Calculated properties

r2SCAN ΔSCF on r2SCAN+rVV10 geometries gives a surface Zn atom (bonded to 4 O; 1.2 Å below the adsorbate-free surface's top heavy atom; one of 2 alike) beside intact adsorbed ClF3 on hydroxylated wurtzite ZnO(0001), with 5.6 bridging OH per nm² (coverage 0.92 per nm²) (remark: its lab check passed, but had no case like this; the slab has an unscreened polarization field; partly dissociated, with a bond stretched by over 18%; the slab's own field lowers the top's lines by roughly 0.2 eV against the substrate's; at best metastable, as a reacted form is lower; a bond of the surface opens) a binding energy offset of the zinc 2p3/2 photoemission peak from the substrate's own peak of 0.63 eV and an initial-state contribution to the Zn 2p3/2 core-level shift relative to the substrate peak of 0.34 eV.
r2SCAN ΔSCF on r2SCAN+rVV10 geometries predicts that a Zn atom (bonded to 2 C, and to 4 Mo of the surface) of intact adsorbed ZnMe2 on pristine Mo(110) (coverage 0.89 per nm²) (remark: not checked against measurements; at best metastable, as a reacted form is lower) has a core-level Zn 2p3/2 binding-energy shift (relative to Zn bonded to 2 C in gaseous ZnMe2, after adding the adsorbate-free surface's work function) of -2.84 eV, an initial-state part of the Zn 2p3/2 shift (relative to Zn bonded to 2 C in gaseous ZnMe2, after adding the adsorbate-free surface's work function) of 0.79 eV and a final-state (screening) part of the Zn 2p3/2 shift (relative to Zn bonded to 2 C in gaseous ZnMe2, after adding the adsorbate-free surface's work function) of -3.63 eV.